First-principles data

With WC, we obtain for VMoCo2Ni2 (C2) a theoretical band gap of 0.0 eV. Calculations on the (001) surface of rock-salt TiN (Fm-3m) (4.2 Å film) with DFT-PBE yield a mean distance to the nearest neighbour of 2.064 Å, a distance between the film's outermost nuclei of 2.205 Å and a shortest distance between two atoms of 2.064 Å. With DFT (LDA), we obtain for a Pt-on-Ag substitution in Ti2Ag (I4/mmm, No. 139) (substituted fraction x = 1/9) a density of states within about 0.4 eV of the Fermi level of 0.751 states/eV per atom. Calculations on TlGaSeTe (R3m, No. 160) with DFT (LDA) (remark: doubtful: it includes the strain energy of another functional's geometry) yield an energy of formation of -0.2 eV per atom. Calculations on a sheet of Bi3SbSeTe5 (Cm) (2 layers) with r2SCAN+rVV10 (remark: doubtful) yield an electron affinity of 4.6 eV. Calculations on a Sb-on-Se substitution in cubic PdSe2 (substituted fraction x = 1/16) with DFT (LDA) (remark: doubtful: it includes the strain energy of another functional's geometry) yield a substitution energy of -0.3 eV. With r2SCAN+D3(BJ), we obtain for a sheet of tetradymite-type Bi2Se2Te (1-layer slab) (remark: doubtful: it includes the strain energy of another functional's geometry) an energy of formation of -0.3 eV per atom. With mBJ, we obtain for a neutral Al vacancy in ScInAlN3 (P3m1) (24-atom cell) a theoretical widest gap near the Fermi level of 1.201 eV and a theoretical gap between filled and empty levels of 0.000 eV. Calculations on the (100) surface of Y2Pd2Pb (P4/mbm) (3.9 Å film) with DFT-PBEsol (remark: doubtful) yield a density of states within about 0.2 eV of the Fermi level of 0.757 states/eV per atom. Calculations on the neutral Se self-interstitial in NaBiSe2 (R3m, No. 160) (32-atom simulation cell) with PBE+D4 yield a net spin moment of the cell of 2.002 μB and a largest spin moment on one atom of 0.633 μB. Calculations on the (100) surface of GaAlP2 (P-4m2) (13.4 Å film) with PET-OMat-S+D3(BJ) (machine-learned potential) yield a surface energy of 1.1 J/m². With DFT-PBEsol, we obtain for neutral Sb on the Ga site in GaSb (32-atom simulation cell) (remark: doubtful) a net spin moment of the cell of 0.500 μB and a largest spin moment on one atom of 0.039 μB. With DFT-PBEsol, we obtain for a neutral interstitial Li atom in ZnGeP2 (P-4m2, No. 115) (32-atom simulation cell) a largest shift of a host atom of 0.076 Å. Calculations on a Bi-on-Hf substitution in a sheet of HfTiS2Se2 (dopant: Bi, 16.7%) with DFT-PBE yield a density of states within about 0.4 eV of the Fermi level of 0.148 states/eV per atom. With r2SCAN+rVV10, we obtain for a ThSb2(100) slab (P4/nmm, No. 129) (8.7-Å-thick slab) a density of states within about 0.2 eV of the Fermi level of 0.611 states/eV per atom. With MACE-MPA-0 (machine-learned potential), we obtain for a BaMgGe(100) slab (P4/nmm, No. 129) (9.3-Å-thick slab) a surface energy of 0.7 J/m².